Calculated properties

α-cristobalite SiO2(101) with 4.9 single silanols per nm², band of the Si-O stretch of O bonded to Hf and Si (mixed with the bend of OH bonded to Si; the higher in wavenumber of 2 such; one mode per cell) at the reacting site after the step Hf-O-H* + SiH(NMe2)3 → Hf-O-SiH(NMe2)2* + HNMe2 (earlier: HfCl4 binds at O-H and loses Cl as HCl, then H2O replaces the grafted group's Cl with OH, releasing HCl (three times)), 1.6 nm² cell; rev-vdW-DF2 (remark: not checked against measurements; the product may have lower forms); surface-normal component of the infrared intensity per cell 130 km/mol
(2×1)-reconstructed Si(100) surface with each dimer atom capped by a single H, band of the antisymmetric N-C stretch of CH2 bonded to C and N (mixed with the rock of CH3 bonded to C; rock of CH2 bonded to C and N; 6 modes per cell) at the reacting site after the step Si-H* + Hf(NEt2)4 → Si-Hf(NEt2)3* + HNEt2, slab model with a cell area of 1.2 nm²; r²SCAN+rVV10 (remark: not checked against measurements; the product may have lower forms); surface-normal component of the infrared intensity per cell 54 km/mol
β-Si3N4(0001) surface terminated with 6.0 NH2 and 6.0 NH per nm², band of the symmetric Mo-F stretch of F bonded to Mo (mixed with the motion of the slab's own bonds; one mode per cell) at the reacting site after the step N-H* + MoF6 → N-MoF5* + HF, slab model with a cell area of 1.5 nm²; PBEsol (remark: not checked against measurements; other bonds also changed, which the equation doesn't show; the product may have lower forms; less sure, as it couples to atoms that were held; rough, from few k-points); per-cell infrared absorption intensity summed over x and y in the surface plane 130 km/mol